DFT results

compound  symmetry  case  functional  remark  result  experiment
β-sodium thiophosphate  -  (001) slab, 13.8 Å thick film  DFT-PBEsol  -  electron affinity 3.34 eV  -
orthorhombic ZnAl$_{2}$  Immm  $\mathrm{Ge_{Al}}$, 1 out of 18  DFT-PBEsol  -  unit-cell edge length a 2.822 angstrom; lattice constant b 3.960 angstrom; c 8.457 angstrom; avg. dopant–NN distance (12 neighbors) 2.834 angstrom; lattice volume change on a per-atom basis 0.303 %  -
ScAl2InO6  Cm  -  DFT-r2SCAN  -  mixing energy relative to ScAl$_{3}$O$_{6}$ and ScIn$_{3}$O$_{6}$ in the Cm structure 29.07 meV/atom  -
B20 RuGe  P2$_{1}$3  (001) slab, 7.2 Å thick film  revPBE  -  electron work function 4.38 eV  -
orthorhombic BaCoF$_{4}$  Cmc2$_{1}$  $\mathrm{Cu_{i}}^{0}$, 24 atoms/cell  DFT-PBE  -  net spin magnetic moment per cell 11 Bohr magnetons; largest on-site spin moment 2.615 Bohr magnetons  -
monoclinic ordered Mg$_{2.5}$Zn$_{2.5}$Ag  Pm  -  DFT-PBEsol  -  unit-cell edge length a 5.175 angstrom; lattice constant b 2.967 angstrom; c 13.76 angstrom; theoretical density 5.218 g/cc; mean nearest-neighbour distance 2.771 angstrom; ∠(a, c) of the conventional cell 90.29 degrees  -
KNa3Ta2Nb2O12  P-4m2  -  DFT-PBE  -  average volume per atom 12.7 Å³ per atom  -
TiTaNbC3  I4mm  -  DFT-PBE  -  DOS within ~0.2 eV of E$_{F}$ 0.323 states/eV per atom  -
tetragonal Mn$_{2}$ZnAl  P4/mmm  (110) slab, 7.7 Å thick film  DFT-PBE  -  electron work function 4.40 eV  -
monoclinic PZT 50/50  Pm  $\mathrm{H_{i}}^{0}$, 30-atom supercell, referenced to the pure elements  MACE-MPA-0 (machine-learned potential)  doubtful: it relaxed to a cell whose proportions differ from the given one's by over 8%  formation enthalpy -0.01 eV  -
HfTi2VO8  Pm  neutral O vacancy (site 6 of 8), 24-atom cell  DFT-HSE06  doubtful  calculated largest eigenvalue gap in the neighborhood of the Fermi level 1.941 eV; calculated E$_{LUMO}$ − E$_{HOMO}$ 1.941 eV; net spin magnetic moment per cell 2 Bohr magnetons; largest on-site spin moment 0.987 Bohr magnetons  -
ZnSiN2  R-3m  (11-20) surface, 8.5 Å film  DFT-PBE  -  electron affinity 4.07 eV  -
orthorhombic barium selenate  Pnma  (100) slab, 4.6 Å thick film  MACE-MPA-0 (machine-learned potential)  -  specific surface energy 0.40 J/m2  -
Mg3NiO4  Pm-3m  -  DFT (LDA)  not the ground state  DOS within ~0.4 eV of E$_{F}$ 0.228 states/eV per atom; largest on-site spin moment 0.000 Bohr magnetons  -
trigonal InGaSSe  P$\bar{3}$m1  two-dimensional crystal, 2 ML  PBE+D3(BJ)  -  electron affinity 4.57 eV  -
tetragonal ordered CdSe$_{0.4}$Te$_{0.6}$  I$\bar{4}$m2  -  DFT-PBEsol  -  E$_{f}$ -0.44 eV/atom  -
Ga3Te4  Fd-3m  -  DFT-r2SCAN  -  E$_{f}$ -0.22 eV/atom  -
CdAl$_{2}$  -  (100)-cut slab, ≈7-Å-thick layer, film plane {110} in the underlying cubic frame, outermost Cd exchanged for Mg  DFT-PBE  -  calculated E$_{gap}$ 0.00 eV  -
BiSbTe3  -  neutral Sb vacancy in a sheet, 20-atom cell  PBE+rVV10L  doubtful: the moment doesn't fit the electron count, so bands are partly filled on this k-mesh  net spin magnetic moment per cell 0.679 Bohr magnetons; largest on-site spin moment 0.063 Bohr magnetons  -
monoclinic In$_{2}$Ga$_{2}$As$_{3}$P  Pm  -  DFT-PBE  -  P–neighbour distance averaged over the 4 closest atoms 2.497 angstrom; As–neighbour distance averaged over the 4 closest atoms 2.583 angstrom  -
trigonal RuIrBr$_{6}$  P$\bar{3}$1m  $\mathrm{Vac_{Br}}^{0}$, 24-atom supercell, referenced to the pure elements  PBE+D3(BJ)  -  formation enthalpy 2.39 eV  -
trigonal ordered In$_{0.5}$Ga$_{0.5}$N  P3m1  (11$\bar{2}$0) slab, 5.0 Å thick film  HSE06@PBE  -  ionization energy 6.12 eV  -
wurtzite InAs  P63mc  (10-10) surface, 11.2 Å film  DFT-r2SCAN  -  ionization energy 5.10 eV  InAs (F-43m): ionisation energy = 5.42 eV
orthorhombic HfZrSnGeO$_{8}$  Pmmm  -  DFT-PBEsol  -  hole effective mass (harmonic mean over directions) 1.886 m_e; maximum zone-centre vibrational frequency of the computational cell 826.3 1/cm; mixing energy relative to HfSn$_{2}$GeO$_{8}$ and HfZr$_{2}$GeO$_{8}$ in the Pmmm structure 1.218 meV/atom  -